We ran MACE-MPA-0 (machine-learned potential) on LaB₆ (Pm-3m) (constrained to the CaB₆ lattice) and found that its min. optical phonon freq. at Γ (imag. as negative) is 178.9 cm^-1.
When ErYInCd (F-43m) (on the lattice of ErYHgCd) is calculated with DFT-PBEsol, the nearest-neighbor distance averaged over all atoms is 3.185 Å and the average distance from the In site to its 8 nearest neighbors is 3.185 Å.
When ordered Sc₀.₅In₀.₅N (P3m1) (under 5 GPa) is calculated with DFT-PBEsol, the Hill shear modulus is 42.40 GPa, the E_VRH is 116.5 GPa, the elastic modulus C11 is 245.6 GPa, the elastic modulus C12 is 153.2 GPa and the elastic modulus C13 is 131.3 GPa.
We ran DFT-PBEsol on FeTaO4 (F222) and found that its largest on-site spin moment is 3.736 Bohr magnetons. When FeTaO4 (P42/mnm) is measured, the ordered moment is 2.96 μB (for Fe, 77 K).